Calculated properties

triclinic Pb(HF)2(AsF6)2 (P-1) | r2SCAN shifted to the HSE06 gap with spin–orbit coupling | n∞: 1.46 | high-frequency dielectric constant: 2.14 | refractive index at 589 nm: 1.47 | long-wavelength birefringence: 0.029 | Δn at 589 nm: 0.030 | Abbe value: 64
triclinic NaInSn2Br6 (P1) | r2SCAN+rVV10 shifted to the HSE06 gap | n∞: 2.14 | high-frequency dielectric constant: 4.58 | refractive index at 589 nm: 2.27 | long-wavelength birefringence: 0.122 | Δn at 589 nm: 0.158 | Abbe value: 11
monoclinic C14H10BrN3 (Cc) | r2SCAN+rVV10 shifted to the HSE06 gap | n∞: 1.99 | high-frequency dielectric constant: 3.98 | refractive index at 589 nm: 2.27 | long-wavelength birefringence: 0.668 | Δn at 589 nm: 1.034 | direct absorption edge (α = 1 μm⁻¹): 2.56 eV
cubic ordered In0.125Ga0.875Sb (F-43m) | r2SCAN+rVV10 shifted to the HSE06 gap | n∞: 3.76 | high-frequency dielectric constant: 14.1 | refractive index at 589 nm: 5.28 | direct absorption edge (α = 1 μm⁻¹): 0.69 eV | calculated onset–gap separation (E_onset − E_gap): 0.07 eV | direct absorption edge (α = 10 μm⁻¹): 1.92 eV